Simulation summary

We ran r2SCAN+rVV10 on silver (111) surface, bare before adsorption, with 13.9 × 10¹⁴ N atoms/cm² adsorbed (0.86 nm² surface cell) (remark: a rebuilt layer, which a real surface needn't reach; from a provisional projection; the slab may be too thin) and found that its avg. ICOHP (Ag–Ag back bonds, intact), before modification, surface Ag binding 2 added N is -0.61 eV and its ⟨ICOHP⟩ of intact Ag–Ag backbonds, after modification, surface Ag with 2 added N is -0.36 eV.